Cs2Pd3Se4 in Fmmm by r2SCAN -> mass density 5.619 g cm⁻³, average nearest-neighbor distance ⟨d_NN⟩ 2.760 Å, cell parameter a 6.553 Å, b-axis length 11.16 Å, unit cell dimension c 14.56 Å, mean bond length at the Pd site for 4-fold coordination 2.475 Å
Pd5Pb7 in I4mm, no. 107 by PBEsol -> E_form -0.2 eV atom⁻¹
Zn3As2O8 in P-1, no. 2 by r2SCAN -> calculated band-gap energy 2.8 eV
NbW in Cmmm, no. 65, P = 10 GPa by HSE06 -> cell volume per atom 16 Å3/atom
Be3Hg2ZnSe6 in P3m1 by r2SCAN -> cell volume per atom 22 Å3/atom
Ta2AlCo5 in C222, no. 21, +1.2% axial strain in the [100] direction by PBEsol -> lowest Γ-point phonon frequency excluding acoustic modes (imaginary reported as negative) 85.47 1/cm
BaHfN2 in P4/nmm, no. 129 by WC -> cell volume per atom 18 Å3/atom
CdAlInSeTe3 in P1, no. 1 by r2SCAN+D3(BJ)-ATM -> mean electronic dielectric constant ε_∞ 7.478, n_avg (long-wavelength limit, mean over directions) 2.735
SnSi2Ge3 in Cm, no. 8, +2% (001) biaxial strain by PBEsol -> lowest Γ-point phonon frequency excluding acoustic modes (imaginary reported as negative) 65.66 1/cm
RbScTe2 in R-3m, no. 166 by LDA -> average electron effective mass 0.52 m0
BeAg2TiSe4 in I-42m by SevenNet-l3i5 (machine-learned potential) -> elastic tensor component C44 12.05 GPa, isotropic Poisson ratio (VRH) 0.402, polycrystalline longitudinal sound velocity 3.627 km/s, S-wave velocity of the polycrystalline material 1.470 km/s, θ_D from the mean sound velocity 171.4 K
ZnHg4SSeTe3 in Cm, no. 8 by PET-MAD-S 1.6+D3(BJ) (machine-learned potential) -> lowest Γ-point phonon frequency excluding acoustic modes (imaginary reported as negative) 15.38 1/cm